r2SCAN gives the neutral germanium vacancy in TaVGe in P4/nmm (24 atoms/cell) a mean outward shift of the defect site's first shell of neighbours of -0.074 Å and a largest shift of a host atom of 0.149 Å.
HSE12s gives the (010) surface of Cr3C in Pnma (16.5 Å film) a density of states within about 0.2 eV of the Fermi level of 0.548 states/eV per atom.
r2SCAN+SOC predicts that the (110) face of ZrSnTe4 in Imma (11.2 Å thick) (remark: doubtful: it includes the strain energy of another functional's geometry) has a surface energy of 0.22 J/m2.
HSE06 predicts that a neutral thallium-on-cesium antisite in CsTlO2 in R-3m (28-atom host supercell, chemical potentials taken from the elemental phases) (remark: doubtful: it includes the strain energy of another functional's geometry) has a formation energy of 0.93 eV.
rev-vdW-DF2 predicts that BiAsSe2Te in C2/m has a calculated band gap of 0.35 eV.
r2SCAN gives CaPt4Ga6 in P-6m2 a density of states within about 0.4 eV of the Fermi level of 0.354 states/eV per atom.
MACE-MPA-0 (machine-learned potential) predicts that substitutional lead on the gallium site in BaAgGaGe2 in I-4m2 (site fraction 1/5) has a substitution energy of 0.50 eV.
PBEsol predicts that a sheet of WMoS3Se (remark: doubtful) has an ionization energy of 5.88 eV.
r2SCAN predicts that BaPt2Al2 in I4/mmm has a lattice constant a of 4.241 Å and a lattice constant c of 12.04 Å.
HSEsol gives the (10-11) surface of Mg2In7 in P-31m (8.4 Å film) a calculated band gap of 0.00 eV.
rMS-RPBEl predicts that Ba2Mg2Ga in C2/c has a density of states within about 0.4 eV of the Fermi level of 0.669 states/eV per atom.
HSE06 gives Cd2HgO3 in R-3m a calculated band gap of 1.36 eV.
PBEsol gives the neutral gold self-interstitial in Sr8Pd5Au in I-4 (28-atom host supercell, chemical potentials taken from the elemental phases) (remark: doubtful: the cell, or its vacuum, may be too small for this result) a formation energy of -0.60 eV.
HSE06 gives Re substituting for Hf in tetragonal SrHfO3 in I4/mcm (1 in 8) a lattice constant a of 5.728 Å, a lattice constant c of 8.253 Å, a mean distance from the doped site to its 6 nearest neighbours of 2.028 Å and a change in volume per atom of -1.031 %.
r2SCAN predicts that YAu6Al in C2/m has a density of states within about 0.4 eV of the Fermi level of 0.294 states/eV per atom.
r2SCAN+D3(BJ) predicts that As substituting for Se in VZrS2Se2 in P-3m1 (25% As) has a lattice constant a of 3.543 Å, a lattice constant c of 11.67 Å, a mean distance from the doped site to its 3 nearest neighbours of 2.500 Å and a change in volume per atom of -2.193 %.
MACE-MPA-0 (machine-learned potential) gives Zr5RuCo4 in P4/mmm an elastic constant C44 of 31.74 GPa, a Poisson's ratio (Hill average) of 0.366, a longitudinal speed of sound in a polycrystal of 4.882 km/s, a transverse speed of sound in a polycrystal of 2.248 km/s and an elastic Debye temperature of 295.8 K.
HISS predicts that CaMg2PBi in P3m1 has a calculated band gap of 1.44 eV.
vdW-DF2 gives the (001) face of Y5Fe2 in C2/c (10.3 Å thick) a work function of 3.57 eV.
vdW-DF3-opt2 predicts that the (010) face of InBiTe in Pnma (6.7 Å thick) has an ionization energy of 4.55 eV.
r2SCAN-L gives a neutral In-on-Ag antisite in Sc4Ag2InAl in R-3m (32-atom cell) a density of states within about 0.4 eV of the Fermi level of 0.791 states/eV per atom.
PBEsol predicts that a neutral nickel-on-tin antisite (site 2 of 3) in Ni2InSn in Pmm2 (24-atom host supercell, chemical potentials taken from the elemental phases) has a formation energy of 2.35 eV.
HSE06 gives the (0001) face of Cr3N2 in R-3c (9.4 Å thick) a density of states within about 0.2 eV of the Fermi level of 0.529 states/eV per atom.
BEEF-vdW gives a neutral tellurium-on-yttrium antisite (next to 3 In, 2 Te and 10 Y) in Y10In3Te3 in P-62m (32 atoms/cell) a density of states within about 0.4 eV of the Fermi level of 0.889 states/eV per atom.